First-principles data

compound; space group; system; theory; remark; result
Mo3Si; Pm-3n; Cr migration by the vacancy mechanism, on Mo's site, paired with a vacancy of Mo; optB86b-vdW on r2SCAN geometries; the same calculation in r2SCAN missed its lab check; E_a for diffusion at constant c_v 2.54 eV
V_O with added S near the a-HfO2/a-In2O3 interface; -; 5.4 Å into the a-HfO2 from interface 1; HSE06; "one site in one model; one charge is only metastable; this method missed its lab check"; thermodynamic transition level ε(+2/+1) relative to the valence band maximum of amorphous In2O3 2.27 eV
AbC/BcA-stacked ZrSSe over SnSe2 (S, Zr and Se planes from the bottom up); -; atomic planes listed from the bottom, A/B/C for anions, layers strained to share one in-plane unit cell; r2SCAN+rVV10; not checked against measurements; "stacking energy relative to AbC AbC 14.15 meV per unit cell; interlayer distance between facing atomic planes 3.171 Å; electrostatic potential difference (vacuum above minus vacuum below) -54.7 mV; interlayer C-mode frequency (rigid-layer approximation) 12.0 cm^-1; rigid-layer LBM frequency 29.2 cm^-1; interlayer charge transfer (electrons moved from the lower to the upper layer) -0.82 ×10¹² cm⁻²"
silicon vacancy close to the Si(001)/Al2O3 interface; -; 0.2 Å into the Si from interface 1, the upper (001) face of Si against Al2O3, at a site bonded to 2 O + 2 Si; TASK; "one site in one model; one charge is only metastable; includes a wider rearrangement of the stack; the carrier is trapped on other atoms nearby; its rebonding leaves an atom further out short of a bond; the same calculation in HSE06 missed its lab check"; E(0/-2) − E_V, with E_V of Si 1.65 eV
amorphous Ga-Zn mixed oxide with a molar Ga-to-Zn ratio of 5:1; -; "Ga atom (bonded to 4 O; 3.98 Å from the defect) at an O vacancy (charge 0; the missing O was bonded to 3 Ga; nearest metals Ga at 1.2 Å, Ga at 1.7 Å, Ga at 2.6 Å, Ga at 3.1 Å and Ga at 3.1 Å)"; r2SCAN; "such values missed their lab check; a learned potential made the glass; includes a lasting rearrangement of the glass"; "nuclear quadrupole coupling constant C_Q of ⁷¹Ga 8.3 MHz; asymmetry parameter of the nuclear quadrupole interaction 0.61"
orthorhombic dinickel silicide (Ni2Si); Pnma; vacancy-mediated Ga diffusion, Ni-site species + V_Ni pair, cell setting with b < a < c; RPBE on r2SCAN geometries; not checked against measurements; solute–vacancy binding enthalpy at 0 K (positive when the pair is bound) 0.22 eV
reaction Pt(CH3)2(CO)2* → Pt(CH3)2(CO)* + CO* on Si-terminated PtSi(011) (axes b < a < c) precovered with 3.8 CH3 per nm²; -; 1.58 nm² of surface per periodic cell; optB88-vdW//rev-vdW-DF2; the same calculation in rev-vdW-DF2 missed its lab check on clean surfaces' barriers; "activation energy (E_a) relative to the adsorbed reactant state 0.20 eV; apparent activation energy relative to the gas-phase reactant -1.19 eV; difference in gas-referenced transition-state energy between the covered and clean surfaces (covered − clean) -0.36 eV"
amorphous Ga-Zn mixed oxide with a molar Ga-to-Zn ratio of 1:1; -; "Ga atom (bonded to 4 O and 1 H; to 4 O without the defect; 1.86 Å from the defect) at an O vacancy with one H 2.4 Å away (charge -1; as H on metal; the missing O was bonded to 1 Ga and 2 Zn; the metals nearest to the vacant site are Ga at 1.4 Å, Zn at 1.6 Å, Zn at 1.7 Å, Ga at 3.3 Å and Ga at 3.4 Å)"; LAK on r2SCAN geometries; "such values missed their lab check; a learned potential made the glass; metals trap two of the electrons"; nuclear quadrupole coupling constant C_Q of ⁷¹Ga -21.8 MHz
c-boron nitride; -; Mg–Mg complex (Mg_B–Mg_B), charge 0, spin 1, about C2v symmetry, nucleus: N with 3 B at 1.51 to 1.53 Å and 1 Mg at 1.84 Å, 2.75 Å from the atom with the most spin, mean of 2 alike; HSE06; probably depends on the cell's size; "¹⁴N isotropic hyperfine coupling constant 3.15 MHz; dipolar hyperfine coupling T of ¹⁴N (A∥ = A_iso + 2T) 3.62 MHz; quadrupolar coupling constant C_Q for nitrogen-14 -2.25 MHz; nuclear quadrupole coupling asymmetry η 0.07; Voronoi atomic spin population ρ 0.126 electrons; atomic s spin population ρ_s (PAW sphere) 0.004 electrons"
Si(100)-(2×1):H (one H per dimer atom); -; reaction Si-H* + Al(acac)3 → Si-Al(acac)2* + Hacac (ligand exchange on a hydrogen-ended surface), calculated in a cell of 1.18 square nanometers; HSE06-D3(BJ)//r2SCAN+rVV10 with a ωB97M-V cluster correction; "not checked against measurements; crowded by its periodic images; includes a rearrangement after desorption"; overall barrier for reaction and desorption, taken as the largest uphill energy difference from any earlier to any later state 2.36 eV
a single Ru adatom at a close-packed step of Au(100); -; -; PBEsol; the adatom is metastable, as it's lower once it enters or rearranges the surface; E_step − E_terrace (adatom at the lower step edge) -0.238 eV
V_O with added N near the a-HfO2/a-In3GaZn2O8 interface; -; 0.5 Å into the a-In3GaZn2O8 from interface 2; HSE06; "one site in one model; the defect moves or rebonds away from this site"; "total spin moment in charge state +5 0.00 μB; minimum bond length at the N atom (N–O bond), charge state +5 1.215 Å; partial charge of the nitrogen atom from intrinsic atomic orbitals, charge state +5 0.25 e"
pristine Ir(111) slab; -; "band of the bend of CH bonded to two C and Ru (mixed with the C-C stretch of CH bonded to two C and Ru; the highest in wavenumber of 6 such; 2 modes per cell) at the reacting site after the step RuCp2 → Ru(C5H5)* + C5H5*, cell covering 1.0 square nanometres"; r2SCAN+rVV10; "not checked against measurements; the product may have lower forms"; out-of-plane IR intensity per cell 0.0 km/mol
a free-standing (100) film of 6 cation layers cut from antipolar orthorhombic (Pbca) ZrO2; -; indexed on a 10.1 × 5.3 × 5.1 Å cell, at -3% biaxial strain, bare; r2SCAN+rVV10; "not checked against measurements; it may have no barrier to the lower form; only metastable"; "cation sublattice layer spacing L1–L2 (L1 at the face with the higher vacuum level E_vac) 2.694 Å; cation sublattice layer spacing L2–L3 (L1 at the face with the higher vacuum level E_vac) 2.771 Å; cation sublattice layer spacing L3–L4 (L1 at the face with the higher vacuum level E_vac) 2.405 Å; cation sublattice layer spacing L4–L5 (L1 at the face with the higher vacuum level E_vac) 2.757 Å; cation sublattice layer spacing L5–L6 (L1 at the face with the higher vacuum level E_vac) 2.640 Å"
the aqueous equilibrium [Hf(C5H7O2)(OH)3(H2O)] + C5H8O2 ⇌ [Hf(C5H7O2)2(OH)2(H2O)] + H2O; -; ligand, in any protonation state: acetylacetonate; r2SCAN-D4/SMD//B3LYP-D4 with no outer waters; not checked against measurements, and ωB97M-V/SMD's mean absolute error on binding constants is 9.3 log units; decimal logarithm of the equilibrium constant K at 25 °C 5.2
Zn2SnO4 (P4122) with Mo on 3.12% of the Zn sites (7.7×10²⁰ cm⁻³); -; periodic array of neutral dopants, site beside 6 O, at the undoped r2SCAN lattice, no spin-orbit coupling; LAK on r2SCAN geometries; not checked against measurements; "Mo d-band center (minority spin, in the conduction band) relative to the valence band maximum 4.86 eV; bottom of the minority-spin Mo d level in the conduction band above the valence band edge 4.47 eV; maximum energy of the minority-spin Mo d level within the conduction band above the VBM 5.15 eV; occupancy of the minority-spin Mo d level in the conduction band 0.0 %; share on Mo of the minority-spin Mo d level in the conduction band 59 %"
the transition state of the gas-phase protolysis WH(O)Cl3 + H2 → WH2(O)Cl2 + HCl; -; singlet path; ωB97X-V; -; "interatomic distance R(W-Cl) of the cleaving bond 2.62 Å; Mayer bond index of the breaking W···Cl bond 0.56; breaking H–H bond length 0.95 Å; H-H Mayer bond order (breaking bond) 0.41; W-H distance (forming bond) 1.87 Å; MBO(W···H) for the bond being formed 0.46"
(0001)-oriented α-Al2O3 with its surface hydroxylated to 15.3 bridging OH per nm²; -; "C atom (in a molecule with no bond to the surface; bonded to O and Ru; one of 3 alike) of intact adsorbed tricarbonyl(2,3-dimethylbutadiene)ruthenium, areal coverage of 0.73 per square nanometer"; r2SCAN ΔSCF on r2SCAN+rVV10 geometries; not checked against measurements; "core-level C 1s binding-energy shift (relative to C bonded to O and Ru in gaseous Ru(dmbd)(CO)3) -1.25 eV; initial-state part of the C 1s shift (relative to C bonded to O and Ru in gaseous Ru(dmbd)(CO)3) -0.60 eV; final-state (screening) part of the C 1s shift (relative to C bonded to O and Ru in gaseous Ru(dmbd)(CO)3) -0.65 eV"
gas-phase protolysis Si(CH3)3(N(CH3)2) + HBr → SiBr(CH3)2(N(CH3)2) + CH4; -; -; ωB97X-D3(BJ); -; "singlet TS entropy relative to isolated reactants (T = 298 K, p = 1 bar) -159.0 J/(mol K); zero-point energy correction to the activation enthalpy from separated reactants (singlet pathway) 8.6 kJ/mol"
gaseous W(NtBu)2; -; name: bis(tert-butylimido)tungsten; binary-encounter-Bethe (BEB) theory on G0W0 levels//ωB97X-D3(BJ); "not checked against measurements; spin-contaminated"; "total electron-impact ionization cross section at 8 eV 0.415 Å²; total electron-impact ionization cross section at 10 eV 1.33 Å²; total electron-impact ionization cross section at 12 eV 2.90 Å²; total electron-impact ionization cross section at 15 eV 6.68 Å²; total electron-impact ionization cross section at 20 eV 14.5 Å²; total electron-impact ionization cross section at 30 eV 25.1 Å²"
amorphous SiO2 between TiN(001) electrodes with 1.7 more O per nm²; -; "Si atom (bonded to 3 O at 1.62 to 1.68 Å and 1 Si at 2.46 Å; 1.4 Å from the defect's centre; 3.5 Å into the amorphous SiO2 from the electrode's outer plane) at an O vacancy (3.9 Å into the amorphous SiO2 from the electrode's outer plane) in a stack"; PBEsol ΔSCF on r2SCAN geometries; "atoms' shifts narrowly missed their lab check; one small model of the interface; the oxide's binding energies are probably too high"; Si 2p BE (vs. E_F, calibrated to one measured line) 102.29 eV
amorphous phase of In-Ga-Zn-O with 1:2:1 cation stoichiometry; -; "O atom (bonded to 3 Ga; 2.62 Å from the defect) at an O vacancy holding one H (charge -1; as H on metal; the missing O was bonded to 1 In, 1 Ga and 1 Zn; nearest metals Ga at 1.6 Å, Zn at 1.7 Å, In at 2.5 Å, Zn at 3.2 Å and Ga at 3.2 Å)"; r2SCAN; "such values missed their lab check; a learned potential made the glass; metals trap two of the electrons, and in HSE06 such forms are almost never as stable as charge +1"; "¹⁷O C_Q 4.95 MHz; asymmetry parameter of the nuclear quadrupole interaction 0.65"
layered hexagonal phase of AlN containing calcium at 8.33% and titanium at 8.33% of the cation sites, constrained to stay flat; -; epitaxially strained to the (0001) plane of the wurtzite phase at -1% biaxial strain, single Al40Ca4Ti4N48 SQS; r2SCAN; not checked against measurements; "a-axis lattice constant 3.152 Å; lattice constant c 4.548 Å"
bare (10-10) surface of AlN; -; ordered monolayer of the thiol C10H5F17S (R-SH → RS* + H*, R = 1H,1H,2H,2H-perfluorodecyl, H* on a surface anion), 2.16 molecules per square nanometre, with 1 in the computational cell; BEEF-vdW on rev-vdW-DF2 geometries; "this kind of calculation missed its lab check; such changes were mostly too negative"; ΔWF upon coating (vacuum-level offset, band bending not included) -0.55 eV